Calculated properties

The band of the antisymmetric N-H stretch of weakly hydrogen-bonded NH2 bonded to Hf and Si (one mode per cell) at the reacting site before the step N-H* + N-HfCl3* → (N)2HfCl2* + HCl (earlier: HfCl4 binds at N-H and loses Cl as HCl) on β-Si$_{3}$N$_{4}$(0001) with surface densities of 6.0 nm⁻² for NH$_{2}$ and 6.0 nm⁻² for NH (slab model with a cell area of 1.5 nm²) was studied in r2SCAN+rVV10 (remark: such values missed their lab check in r2SCAN+rVV10; rough for a hydrogen-bonded group), where its anharmonic frequency (Morse estimate) equals 3397 1/cm. Within r2SCAN+rVV10, the band of the O-H stretch of weakly hydrogen-bonded OH bonded to Si (2 modes per cell) at the reacting site after the step In-O-H* + HfCl4 → In-O-HfCl3* + HCl (earlier: InMe3 binds at O-H and loses Me as CH4, then H2O replaces the grafted group's Me with OH, releasing CH4 (twice)) on alpha-cristobalite SiO$_{2}$ (101) surface carrying 4.9 × 10¹⁴ single silanols/cm² (slab model with a cell area of 1.6 nm²) (remark: such values missed their lab check in r2SCAN+rVV10; the product may have lower forms; rough for a hydrogen-bonded group) is found to have an anharmonic frequency (Morse estimate) of 3569 1/cm. The band of the O-H stretch of hydrogen-bonded OH bonded to two Al (one mode per cell) at the reacting site after the step O-H* + HfCl4 → O-HfCl3* + HCl on hydroxyl-covered (0001) face of alpha-Al$_{2}$O$_{3}$ with 15.3 bridged OH groups/nm² (slab model with a cell area of 1.4 nm²) was studied in r2SCAN+rVV10 (remark: such values missed their lab check in r2SCAN+rVV10; the product may have lower forms; rough for a hydrogen-bonded group), where its anharmonic frequency (Morse estimate) equals 3498 1/cm.